Simulation summary

According to r²SCAN, Sc5PtAu2 [Pbam] has a CIE 1976 lightness of 74, a CIELAB a* of 3, a colour coordinate b* of 6 and a C* of 7.

At the r²SCAN+rVV10 level, Ba<sub>2</sub>Bi<sub>2</sub>SeSr<sub>2</sub> [I4/mmm] shows a V<sub>zz</sub>(Se) of 7.29 ×10²¹ V/m² and an EFG asymmetry parameter η at the Se site of 0.00.

At the r²SCAN+U level, Co<sub>2</sub>F<sub>7</sub>Rb<sub>2</sub>Tl [Imm2] shows a magnetization M of 0.0 Bohr magnetons per atom.

According to r²SCAN, In<sub>5</sub>IrSc<sub>6</sub> [Immm] has a stiffness matrix element C<sub>44</sub> of 56.3 GPa, a stiffness matrix element C<sub>55</sub> of 44.3 GPa and a stiffness matrix element C<sub>66</sub> of 59.3 GPa.

According to r²SCAN, CoGa<sub>2</sub>Ni<sub>9</sub> [P4/mmm] has a ⟨V<sub>Bader</sub>⟩(Co) of 10.3 Å³, a ⟨V<sub>Bader</sub>⟩(Ni) of 11.0 Å³ and a ⟨V<sub>Bader</sub>⟩(Ga) of 10.9 Å³.

At the r²SCAN level, antimony-121 Mössbauer spectra of BiHf<sub>2</sub>Ir<sub>2</sub>Sb [Pm] shows a mean IS (vs. InSb) of 2.81 mm/s.

According to r²SCAN, Al<sub>3</sub>MoSc<sub>2</sub> [R-3m] has a ρλ product along the least favorable axis of 21.4 ×10⁻¹⁶ Ω m².

According to r²SCAN, GeMnYb [Pnma] has a magnitude of e²qQ/h at the Ge site of 19.2 MHz and a highest zero-field quadrupole resonance frequency of the Ge nuclei of 3.18 MHz.

According to r²SCAN+rVV10 shifted to the HSE06 gap, Cl<sub>3</sub>HgNa [Pnma] has a threshold energy for direct absorption of 1 per micrometer of 4.19 eV, a calculated energy difference ΔE (absorption onset minus band gap) of 0.29 eV, a threshold energy for direct absorption of 10 per micrometer of 4.72 eV, a direct optical absorption coefficient α at λ = 589 nm of 0.00 per μm and a theoretical maximum power conversion efficiency of a 0.5 μm thick solar cell from direct absorption of 0.0 %.

According to r²SCAN, AuMgZn [P6<sub>3</sub>/mmc] has a ρλ product along the least favorable axis of 12.5 ×10⁻¹⁶ Ω m².

At the r²SCAN level, AsBa<sub>2</sub>Pt<sub>8</sub> [Amm2] shows a N(E<sub>F</sub>) of 0.46 per eV per atom.

At the r²SCAN+rVV10 level, Bi<sub>2</sub>CrY<sub>6</sub> [P-62m] shows a PDOS(E<sub>F</sub>) of yttrium 4d orbitals per eV per atom of Y of 0.63, a PDOS(E<sub>F</sub>) of chromium 3d orbitals per eV per atom of Cr of 0.32, a PDOS(E<sub>F</sub>) of bismuth 6s orbitals per eV per atom of Bi of 0.005 and a PDOS(E<sub>F</sub>) of bismuth 6p orbitals per eV per atom of Bi of 0.060.